Simulation summary

| compound | symmetry | system | method | result |
|---|---|---|---|---|
| cubic aluminum | Fm3̄m, No. 225 | Ru diffusion by exchange with a vacancy, on Al's site, paired with a vacancy of Al | r2SCAN meta-GGA | Ru magnetic moment in the lowest-energy configuration 0 μ_B; ΔV_rel (ground state) -12.2 Å3; shortest Ru–Al interatomic distance in the most stable configuration 2.73 Å |
| hexagonal tantalum diboride | P6/mmm, No. 191 | added Ru atom, having taken the site of one B, which it pushed off | r2SCAN meta-GGA | magnetic moment on the Ru atom 0 μ_B; relaxation volume 24.6 Å3; shortest Ru-B interatomic distance 1.98 Å |
| cubic cobalt | Fm3̄m, No. 225 | interstitial O paired with Ru substituting for Co, 108-site supercell, 2.03 Å apart, sharing 4 host neighbours, O beside 5 Co | r2SCAN meta-GGA | magnetic moment on the Ru atom 1.18 μ_B; magnetic moment on the O atom 0.15 μ_B |
| cubic rhodium | Fm3̄m, No. 225 | Ru solute atom at the (111) surface, unreconstructed, with the B step (close-packed, with a triangular microfacet), on the vicinal (332) surface with terraces 12.3 Å wide, one Ru per 8.0 Å of step, with Ru in place of a top-layer Rh atom at the step's foot | DFT (PBEsol) | magnetic moment on the Ru atom 0.0 μ_B |